DFT results

When Ag in an interstitial position (Ag$_{\mathrm{i}}$) in β-trisilicon tetranitride (charge 0, spin 1/2, about C3h symmetry, nucleus: N with 3 Si at 1.75 to 1.77 Å and 1 Ag at 2.53 Å, 2.53 Å from the atom with the most spin, mean of 3 alike) is calculated with r2SCAN on HSE06 geometries, the quadrupole coupling eQVzz/h of ¹⁴N is -2.06 MHz and the net spin on the atom (in its Voronoi cell) is 0.062 electrons. When Cd incorporated on the Ga sublattice adjacent to Cd incorporated on the Ga sublattice (CdGa–CdGa) in gallium mononitride (charge -1, spin 1/2, about Cs symmetry, nucleus: N with 3 Ga at 1.90 to 1.92 Å and 1 Cd at 2.17 Å, 3.32 Å from the atom with the most spin) is calculated with HSE06 (remark: the sign means little, as η is near 1), the quadrupole coupling eQVzz/h of ¹⁴N is 0.34 MHz and the field-gradient asymmetry η is 0.99. When Si incorporated on the B sublattice adjacent to a vacant B site (SiB–VB) in cubic boron nitride (charge +1, spin 3/2, about Cs symmetry, nucleus: N with 2 B at 1.52 Å and 1 Si at 1.65 Å, 2.6 Å from the atom with the most spin) is calculated with r2SCAN on HSE06 geometries, the quadrupole coupling eQVzz/h of ¹⁴N is -0.71 MHz and the net spin on the atom (in its Voronoi cell) is 0.307 electrons. When N incorporated on the O sublattice adjacent to a vacant In site (NO–VIn) in indium gallium zinc oxide (No. 10) (Ga and Zn ordered in rows, charge +1, spin 1/2, on the In site with 6 O at a mean 2.19 Å and the O site with 1 Ga and 3 In at a mean 2.15 Å, about C1 symmetry, nucleus: N with 2 O at 1.37 to 1.38 Å, part of the defect and with the most spin) is calculated with r2SCAN on HSE06 geometries, the quadrupole coupling eQVzz/h of ¹⁴N is 5.08 MHz and the net spin on the atom (in its Voronoi cell) is 0.696 electrons. When Y incorporated on the Al sublattice adjacent to Zn incorporated on the Al sublattice (YAl–ZnAl) in aluminium nitride (charge 0, spin 1/2, about Cs symmetry, nucleus: N with 4 Al at 1.85 to 1.91 Å, 2.85 Å from the atom with the most spin, mean of 2 alike) is calculated with r2SCAN on HSE06 geometries, the quadrupole coupling eQVzz/h of ¹⁴N is -0.37 MHz and the net spin on the atom (in its Voronoi cell) is 0.023 electrons. When N incorporated on the O sublattice adjacent to N incorporated on the O sublattice (NO–NO) in A-type lanthanum sesquioxide (charge +3, spin 1/2, on the O site with 4 La at a mean 2.39 Å and the O site with 4 La at a mean 2.39 Å, about Ci symmetry, nucleus: N with 1 N at 1.18 Å and 4 La at 2.58 to 2.99 Å, part of the defect and with the most spin, mean of 2 alike) is calculated with r2SCAN on HSE06 geometries, the quadrupole coupling eQVzz/h of ¹⁴N is 4.88 MHz and the net spin on the atom (in its Voronoi cell) is 0.401 electrons.